Calculated properties

We ran LAK on Cu₄Ag₃Sn₃ (P3m1, trigonal) (remark: doubtful: it includes the strain energy of another functional's geometry) and found that its energy of formation is 0.25 eV per atom.

When MoO3-II (P21/m) (-1% biaxial strain in the (001) plane) is calculated with r2SCAN+rVV10, the median energy of the optical transitions is 5.895 eV, the energy relative to the unstrained cell is 2.076 meV/atom and the mean in-plane stress, positive in tension is -2.659 GPa.

We ran PET-OMAD-S+D3(BJ) (machine-learned potential) on In4GaN5 (I-4m2) and found that its volume is 14.4 Å³ per atom.

When HfPd₂In (P4/mmm, tetragonal) (+0.8% biaxial strain in the (001) plane) is calculated with MS-B86bl, the volume is 18.1 Å³ per atom.

We ran r2SCAN meta-GGA on Cd₅MgSe₄Te₂ (P3m1, trigonal) (+1.6% uniaxial strain along [11-20]) and found that its energy relative to the unstrained cell is 0.906 meV/atom and its uniaxial stress, positive in tension is 0.648 GPa.

We ran GLLB-SC on C₈H₂₆Al₂N₄ (P1̄, triclinic) (at 1.5 GPa) and found that its mean electron mass is 1.14 electron masses.

We ran LAK on Pb₂Pd₃O₅ (Cmmm, orthorhombic) (at 15 GPa) and found that its theoretical band gap is 0.00 eV.

When TlPbBr₃ (Pnma, orthorhombic) is calculated with r2SCAN meta-GGA, the lattice constant a is 8.442 Å, the lattice constant b is 4.610 Å, the lattice constant c is 17.40 Å, the density is 6.390 g/cm³ and the mean distance to the nearest neighbour is 3.098 Å.

We ran PET-OMat-S (machine-learned potential) on SrNiSn₂Ge (I4mm, tetragonal) and found that its elastic constant C44 is 26.27 GPa, its Poisson's ratio (Hill average) is 0.310, its longitudinal speed of sound in a polycrystal is 3.829 km/s, its transverse speed of sound in a polycrystal is 2.009 km/s and its elastic Debye temperature is 234.6 K.

We ran SOGGA11 on C₆H₂Br₂N₂O (P2₁2₁2₁, orthorhombic) (at 4 GPa) (remark: doubtful) and found that its mean electron mass is 4.73 electron masses.

When Sr3Ca3HfO8 (C2/m) (+2% uniaxial strain along [001]) is calculated with HSE06 hybrid DFT, the lattice constant a is 9.927 Å, the lattice constant b is 9.807 Å, the lattice constant c is 7.042 Å, the density is 4.728 g/cm³, the mean distance to the nearest neighbour is 2.289 Å and the shortest distance from Hf to its first shell of neighbours is 2.091 Å.

When V₃Co₂ (C2/c, monoclinic) is calculated with MACE-MPA-0 (machine-learned potential), the energy of formation is -0.04 eV per atom.

When Pd₅SnTe₂ (I4/mmm, tetragonal) is calculated with DFT-LDA, the density of states within about 0.2 eV of the Fermi level is 0.374 states/eV per atom.

When Cd2Hg2SSe3 (P3m1) is calculated with PET-OMAD-S (machine-learned potential), the elastic constant C44 is 12.31 GPa, the Poisson's ratio (Hill average) is 0.377, the longitudinal speed of sound in a polycrystal is 3.246 km/s, the transverse speed of sound in a polycrystal is 1.445 km/s and the elastic Debye temperature is 160.6 K.

We ran PET-MAD-S 1.6 (machine-learned potential) on Ir₄Zn₃Si (I4/mmm, tetragonal) (remark: without LO-TO splitting) and found that its top optical phonon is 310 cm⁻¹.

We ran r2SCAN meta-GGA on SnGe3O8 (C2/m) (+1% uniaxial strain along [100]) and found that its lattice constant a is 9.046 Å, its lattice constant b is 5.931 Å, its lattice constant c is 4.492 Å, its density is 6.403 g/cm³, its mean distance to the nearest neighbour is 1.903 Å and its shortest distance from Ge to its first shell of neighbours is 1.877 Å.

We ran DFT (PBEsol) on Hf₄FeCu₃ (Pmmm, orthorhombic) (+0.8% biaxial strain in the (001) plane) and found that its theoretical band gap is 0.00 eV.

We ran SevenNet-0 (machine-learned potential) on Mg2TaSe3 (P-3m1) and found that its volume is 19.1 Å³ per atom.

When CaHfN₂ (P4/nmm, tetragonal) is calculated with HSE06 hybrid DFT, the density is 6.557 g/cm³, the mean distance to the nearest neighbour is 2.109 Å, the lattice constant a is 3.916 Å, the lattice constant c is 8.143 Å and the mean distance from the Ca site to its 5 nearest neighbours is 2.686 Å.

In the lab, TiN (B1, Fm-3m) shows a formation enthalpy of -337.9 kJ/mol, or -1.751 eV/atom (298.15 K). When TiN (F-43m) is calculated with DFT (PBEsol), the energy of formation is -1.58 eV per atom.

We ran DFT (PBEsol) on MgVBr₆ (R3̄, rhombohedral) (+3% biaxial strain in the (0001) plane, other dimensions held) and found that its density of states within about 0.2 eV of the Fermi level is 0.643 states/eV per atom, its spin polarisation near the Fermi level is 99.99 %, its largest spin moment on one atom is 1.203 μB, its energy relative to the unstrained cell is 7.332 meV/atom and its mean in-plane stress, positive in tension is 1.400 GPa.

We ran r2SCAN meta-GGA on TiZrN₂ (C2/m, monoclinic) and found that its density of states within about 0.4 eV of the Fermi level is 0.384 states/eV per atom.

When Mg₂ZnHgSe₄ (Cm, monoclinic) is calculated with rSCAN, the theoretical smallest direct gap is 1.479 eV.

When Zn₇Se₆Te (R3m, rhombohedral) is calculated with MACE-MPA-0 (machine-learned potential), the shear modulus (Hill average) is 24.20 GPa, the Young's modulus (Hill average) is 63.13 GPa, the elastic constant C11 is 92.48 GPa, the elastic constant C12 is 37.13 GPa, the elastic constant C13 is 30.75 GPa and the elastic constant C33 is 102.2 GPa.

We ran DFT (PBEsol) on Co (P4₁32, cubic) (-3.6% biaxial strain in the (001) plane, other dimensions held) and found that its mean distance to the nearest neighbour is 2.268 Å, its shortest distance from Co to its first shell of neighbours is 2.193 Å and its longest distance from Co to its first shell of neighbours is 2.541 Å.

When NbW₇ (P4/mmm, tetragonal) (+3.6% uniaxial strain along [110], other dimensions held) is calculated with GFN1-xTB (tight binding), the energy relative to the unstrained cell is 27.88 meV/atom and the uniaxial stress, positive in tension is 14.05 GPa.

When MnAg₃ (P4/mmm, tetragonal) (+3.6% shear strain between [110] and [001]) is calculated with PET-OMat-S (machine-learned potential), the energy relative to the unstrained cell is 2.937 meV/atom and the shear stress is 1.491 GPa.

We ran DFT (PBEsol) on Ti₂TaMn (I4/mmm, tetragonal) and found that its density of states within about 0.2 eV of the Fermi level is 1.257 states/eV per atom.

When ScNiAl₂ (Cmcm, orthorhombic) (+2.4% uniaxial strain along [100]) is calculated with r2SCAN meta-GGA, the volume is 15.9 Å³ per atom.

We ran HSE06 hybrid DFT on BaCeCo₂O₆ (P4/mmm, tetragonal) (at 2 GPa) (remark: doubtful) and found that its largest spin moment on one atom is 0.007 μB.

When PdGeS (Pca2₁, orthorhombic) (+1.5% biaxial strain in the (010) plane, other dimensions held) is calculated with DFT (PBEsol), the onset of strong absorption (10 per μm) is 0.838 eV, the reflectance at 589 nm is 55.89 %, the refractive index at 589 nm is 4.553, the extinction coefficient at 589 nm is 3.234, the refractive index at 193 nm is 1.444 and the extinction coefficient at 193 nm is 1.680.

When AuPbBi (F4̄3m, cubic) is calculated with MACE-MPA-0 (machine-learned potential), the lowest optical phonon at the zone centre (negative if imaginary) is 63.40 cm⁻¹.